Within r²SCAN, Ba3LaWAs5 [P-1] is found to have a magnetization M of 0.0 μ_B/atom. Within r²SCAN, Ti3Ta2Fe10Sn5 [I4/mmm] is found to have a magnetization M of 0.0 μ_B/atom. InAlSn3N4 [R3m, no. 160] was studied in r2SCAN+rVV10, where its magnetization M equals 0.0 μ_B/atom. YRhWO6 [P2_1, no. 4] was studied in r²SCAN, where its magnetization M equals 0.0 μ_B/atom. MgRu2Se5 [C2/m, no. 12] was studied in r2SCAN+rVV10, where its magnetization M equals 0.0 μ_B/atom. Sc5MgSi [P-1, no. 2] was studied in r²SCAN (remark: the magnetic order is undecided), where its magnetization M equals 0.0 μ_B/atom. Within r²SCAN, LuScVFe3 [P6_3mc, no. 186] is found to have a magnetization M of 0.4 μ_B/atom. Be4Ge5Sb6Te [F-43m, no. 216] was studied in HSEsol, where its magnetization M equals 0.0 μ_B/atom. K2SrTc2O5F2 [I4/mmm] was studied in HSE, where its magnetization M equals 0.0 μ_B/atom. Ag2Zn3SiAs4 [P-1, no. 2] was studied in r2SCAN+rVV10, where its magnetization M equals 0.0 μ_B/atom. Within r²SCAN, SrCoSb2S5 [C2/c, no. 15] is found to have a magnetization M of 0.0 μ_B/atom. Sb2As [P-3m1, no. 164] was studied in r²SCAN, where its magnetization M equals 0.0 μ_B/atom.